Simulation summary

r²SCAN molecular dynamics predicts that one impact of a neutral 35 eV Ar atom on adsorbate-free buckled-dimer Si(100)-p(2×2) surface (normal impact, in-plane distance from the aim point 1.79 Å for outermost-layer Si and 0.84 Å for Si at depth 1.4 Å, sample at 0 K, depths referenced to the topmost host atom, negative outward) (remark: one trajectory, not a mean) has a kinetic energy of the slab (at 429.7 fs) of 8.20 eV and a kinetic energy of the slab (at 513.7 fs) of 7.72 eV.

r²SCAN molecular dynamics predicts that one impact of a neutral 15 eV He atom on clean W(100) (normal impact, in-plane distance from the aim point 0.70 Å for outermost-layer W and 1.57 Å for W at depth 1.5 Å, sample at 0 K, depths referenced to the topmost host atom, negative outward) (remark: one trajectory, not a mean) has a kinetic energy of the slab (at 16.6 fs) of 0.58 eV, a kinetic energy of the slab (at 24.4 fs) of 0.55 eV, a kinetic energy of the slab (at 32 fs) of 0.46 eV, a kinetic energy of the slab (at 42 fs) of 0.33 eV, a kinetic energy of the slab (at 49.4 fs) of 0.25 eV and a kinetic energy of the slab (at 89.4 fs) of 0.24 eV.

r²SCAN molecular dynamics gives one impact of a neutral 6.8 eV Xe atom on bare Pt(111) (incident at 45° from the normal, on a line that passes 1.59 Å from Pt at the top and 1.69 Å from Pt at the top, slab at 0 K, depths below the host's highest atom, negative above it) (remark: one trajectory, not a mean) a kinetic energy of the slab (at 113.7 fs) of 0.45 eV, a kinetic energy of the slab (at 136.4 fs) of 1.39 eV, a kinetic energy of the slab (at 193.3 fs) of 1.20 eV, a kinetic energy of the slab (at 246.8 fs) of 0.86 eV, a kinetic energy of the slab (at 299.8 fs) of 1.03 eV and a kinetic energy of the slab (at 353.2 fs) of 1.55 eV.

r²SCAN molecular dynamics gives one impact of a neutral 25 eV H atom on monoclinic-phase HfO2(-111) without adsorbates (perpendicular impact on a slab at 0 K, lateral offsets of 0.80 Å from O lying 1.2 Å below the uppermost host atom and 1.59 Å from Hf lying 1.2 Å below it, depth negative above that atom) (remark: one trajectory, not a mean) a kinetic energy of the slab (at 0.1 fs) of 0.00 eV, a kinetic energy of the slab (at 1 fs) of 0.00 eV, a kinetic energy of the slab (at 1.9 fs) of 0.00 eV, a kinetic energy of the slab (at 2.9 fs) of 0.00 eV, a kinetic energy of the slab (at 3.8 fs) of 0.00 eV and a kinetic energy of the slab (at 4.7 fs) of 0.03 eV.

r²SCAN molecular dynamics predicts that one impact of a neutral 35 eV Ar atom on rearranged form of amorphous SiO2 with F (incident along the normal, aimed at a point 0.1 Å from the middle of the widest gap between the top atoms, on a line that passes 1.84 Å from F 0.5 Å below the top and 1.56 Å from O 1.2 Å below the top, slab at 0 K, depths below the host's highest atom, negative above it) (remark: the total energy wasn't well conserved; one trajectory, not a mean; a learned potential made the glass) has a kinetic energy of the slab (at 1 fs) of 0.00 eV, a kinetic energy of the slab (at 6 fs) of 0.00 eV, a kinetic energy of the slab (at 11 fs) of 0.01 eV, a kinetic energy of the slab (at 16.1 fs) of 0.23 eV, a kinetic energy of the slab (at 21.6 fs) of 1.78 eV and a kinetic energy of the slab (at 27.3 fs) of 4.35 eV.

r²SCAN molecular dynamics gives one impact of a neutral 25 eV F atom on bare Cu(111) (incident along the normal, aimed at a point 0.1 Å from the highest Cu atom, on a line that passes 0.10 Å from Cu at the top and 1.36 Å from Cu 2.1 Å below the top, slab at 0 K, depths below the host's highest atom, negative above it) (remark: the pseudopotentials make the closest collision's repulsion too low; one trajectory, not a mean) a kinetic energy of the slab (at 62.6 fs) of 8.13 eV and a kinetic energy of the slab (at 148.6 fs) of 4.61 eV.